DFT results

| Crystal | System | Theory | Near-Fermi-level density of states (DOS, window half-width ≈ 0.2 eV) [states/eV per atom] |
|---|---|---|---|
| Bi | (11-20) film, about 12 Å thick, with Sn for the outermost Bi | PBE | 0.615 |
| PdTe2 | (10-10)-oriented slab, ~10 Å thick, outermost Te replaced by S | r²SCAN | 0.369 |